Within r2SCAN, ScCo2Ge (Fm-3m) is found to have a ρ of 7.43 g/cm³, a cohesive energy of the solid of 4.75 eV/atom and a total density of states (TDOS) at EF of 0.23 per eV per atom.
Ti2Ge (P63/mmc) was studied in r2SCAN, where its ρ equals 5.96 g/cm³, its ΔE vs. competing phases equals 63 meV atom⁻¹, its cohesive energy of the solid equals 5.02 eV/atom and its total density of states (TDOS) at EF equals 0.08 per eV per atom.
PdSiTe (P213) was studied in r2SCAN, where its ρ equals 7.23 g/cm³, its ΔE vs. competing phases equals 145 meV atom⁻¹, its cohesive energy of the solid equals 3.93 eV/atom and its total density of states (TDOS) at EF equals 0.14 per eV per atom.
In experiments on SeSn (Pnma), the density is 6.179 g/cm³. Within vdW-DF3-opt2, beta-SeSn is found to have a ρ of 6.18 g/cm³ and a ΔE vs. competing phases of 7 meV atom⁻¹.
Within r2SCAN, AlAuHf₂NPt (P3m1) is found to have a ρ of 13.60 g/cm³, a ΔE vs. competing phases of 372 meV atom⁻¹, a cohesive energy of the solid of 5.93 eV/atom and a total density of states (TDOS) at EF of 0.55 per eV per atom.
AlNiSc₂ (Fm3̄m) (non-spin-polarized) was studied in r2SCAN+rVV10, where its ρ equals 4.16 g/cm³, its cohesive energy of the solid equals 4.67 eV/atom and its total density of states (TDOS) at EF equals 0.623 per eV per atom.
CuP₃Si₄ (Cm) was studied in r2SCAN, where its ρ equals 3.05 g/cm³, its ΔE vs. competing phases equals 50 meV atom⁻¹ and its cohesive energy of the solid equals 4.25 eV/atom.
Ga₂MgTe₄ (Pc) was studied in r2SCAN, where its ρ equals 4.89 g/cm³, its ΔE vs. competing phases equals 5 meV atom⁻¹ and its cohesive energy of the solid equals 2.95 eV/atom.
As measured, MgO (Fm-3m) has a density of 3.58 g/cm³ (Irtran 5) and a cohesive energy of 998.57 kJ/mol, or 5.1747 eV per atom (298 K). h-MgO (P63/mmc) was studied in r2SCAN, where its ρ equals 3.04 g/cm³, its ΔE vs. competing phases equals 62 meV atom⁻¹ and its cohesive energy of the solid equals 5.19 eV/atom.
Al₃₂SeSn₁₅Te₁₆ (P4̄) was studied in HSEsol, where its ρ equals 4.20 g/cm³ and its ΔE vs. competing phases equals 110 meV atom⁻¹.
BiPd₈S (I4/mmm) was studied in r2SCAN+rVV10, where its ρ equals 11.15 g/cm³, its ΔE vs. competing phases equals 78 meV atom⁻¹, its cohesive energy of the solid equals 4.27 eV/atom and its total density of states (TDOS) at EF equals 0.65 per eV per atom.
1T-CrTe₂ (P3̄m1) was studied in r2SCAN+D4, where its ρ equals 6.52 g/cm³, its ΔE vs. competing phases equals 21 meV atom⁻¹ and its total density of states (TDOS) at EF equals 0.43 per eV per atom.
PrFeSi (P4/nmm) (no spin) was studied in r2SCAN, where its ρ equals 6.37 g/cm³ and its total density of states (TDOS) at EF equals 0.927 per eV per atom.
Experimentally, CuI (F-43m) has a density of 5.63 g/cm³ (298 K) and a cohesive energy of 123 kcal/mol (four-coordinate structure). Within r2SCAN+rVV10, wurtzite CuI (P6₃mc) is found to have a ρ of 5.91 g/cm³ and a cohesive energy of the solid of 2.96 eV/atom.
Al₃Ga₂LiO₈ (P4₃32) was studied in r2SCAN, where its ρ equals 4.58 g/cm³, its ΔE vs. competing phases equals -31 meV atom⁻¹ and its cohesive energy of the solid equals 5.74 eV/atom.
Within r2SCAN, Hf₂RuTl₂ (I4/mmm) is found to have a ρ of 13.38 g/cm³, a cohesive energy of the solid of 4.78 eV/atom and a total density of states (TDOS) at EF of 0.597 per eV per atom.
Within r2SCAN, In₂PdSr (Cmcm) is found to have a ρ of 7.12 g/cm³, a ΔE vs. competing phases of -36 meV atom⁻¹, a cohesive energy of the solid of 3.37 eV/atom and a total density of states (TDOS) at EF of 0.40 per eV per atom.
Measurements on OsSbSe (P21/c) find a density of 10.89 g/cm³ (arsenopyrite type, 298 K, X-ray density). Within r2SCAN+rVV10, OsSbSe (P2₁/c) is found to have a ρ of 10.82 g/cm³, a ΔE vs. competing phases of -70 meV atom⁻¹ and a cohesive energy of the solid of 4.89 eV/atom.
Within r2SCAN+rVV10, ordered MgTe₀.₂₅Se₀.₇₅ (Pm3̄m) is found to have a ρ of 4.39 g/cm³, a ΔE vs. competing phases of 56 meV atom⁻¹ and a cohesive energy of the solid of 3.54 eV/atom.
Within r2SCAN, BInMo (Cmmm) is found to have a ρ of 8.22 g/cm³, a cohesive energy of the solid of 5.00 eV/atom and a total density of states (TDOS) at EF of 0.365 per eV per atom.
HgIn₂Ni₃ (P6/mmm) was studied in r2SCAN, where its ρ equals 9.82 g/cm³, its ΔE vs. competing phases equals 66 meV atom⁻¹, its cohesive energy of the solid equals 3.29 eV/atom and its total density of states (TDOS) at EF equals 0.54 per eV per atom.
TiNbTc (P3m1) was studied in r2SCAN, where its ρ equals 8.22 g/cm³, its ΔE vs. competing phases equals 85 meV atom⁻¹, its cohesive energy of the solid equals 6.08 eV/atom and its total density of states (TDOS) at EF equals 0.99 per eV per atom.
N₃ScW (C2/c) was studied in r2SCAN, where its ρ equals 6.44 g/cm³, its ΔE vs. competing phases equals 19 meV atom⁻¹ and its cohesive energy of the solid equals 6.40 eV/atom.
Ag₂Al₆Au₂Co₃Cu₆ (I4/mmm) was studied in r2SCAN, where its ρ equals 8.87 g/cm³, its ΔE vs. competing phases equals 25 meV atom⁻¹, its cohesive energy of the solid equals 4.06 eV/atom and its total density of states (TDOS) at EF equals 0.24 per eV per atom.